Calculated properties

Within PBEsol, an orthorhombic WSiGe(010) slab [Pmmn] (16.0 Å film) is found to have an electronic DOS in a window of about ±0.2 eV centered on the Fermi energy of 0.542 states/eV per atom.
a monoclinic Ni3Al4(001) slab [C2/m] (13.7 Å film) was studied in LDA, where its electronic DOS in a window of about ±0.2 eV centered on the Fermi energy equals 0.508 states/eV per atom.
Within PBE, a monoclinic NbMnGe4(100) slab [C2/m] (8.4 Å film) is found to have an electronic DOS in a window of about ±0.2 eV centered on the Fermi energy of 0.674 states/eV per atom, a spin polarisation near the Fermi level of 0.90 % and a max. atomic spin moment m_s of 2.262 μ_B.
rock-salt TiN [Fm-3m] was studied in WC, where its electronic DOS in a window of about ±0.2 eV centered on the Fermi energy equals 0.406 states/eV per atom and its mean magnitude of the group velocity on the Fermi surface equals 7.276 10⁵ m/s.
Within PBEsol, an orthorhombic ordered Mo0.5W0.5Si2(100) slab [Cmmm] (6.8 Å film) is found to have an electronic DOS in a window of about ±0.2 eV centered on the Fermi energy of 0.633 states/eV per atom.
Within LDA, a tetragonal ZrTi2N3(110) slab [I4/mmm] (6.5 Å film) is found to have an electronic DOS in a window of about ±0.2 eV centered on the Fermi energy of 0.391 states/eV per atom.
Within PBEsol, a tetragonal CuO(101) slab [P42/mmc] (10.1 Å film) is found to have an electronic DOS in a window of about ±0.2 eV centered on the Fermi energy of 0.600 states/eV per atom.
Within LDA, a rock-salt LaTe(001) slab [Fm-3m] (13.0 Å film) is found to have an electronic DOS in a window of about ±0.2 eV centered on the Fermi energy of 0.793 states/eV per atom.